Calculated properties

crystal & space group & theory & remark & energy of mixing from BiSF and SbSF in the Pnma structure [meV/atom] \\
\hline
BiSbS2F2 & Pmn21 & SCAN+rVV10 & doubtful: the cell and its end members may not have kept one structure & 5.134 \\